r2SCAN + dilute-defect thermodynamics gives Al3 Zr4 in P6/mmm (0.2 atomic percent excess aluminum) (remark: this method missed its lab check on diffusion in compounds; uses lower magnetic states in which it wasn't relaxed) a Q_eff ⊥ c (300 °C, Zr antisite-vacancy pair, formation + migration) of 7.43 eV and a Q_eff for basal-plane diffusion via divacancies at 300 °C, E_f + Em of 6.07 eV.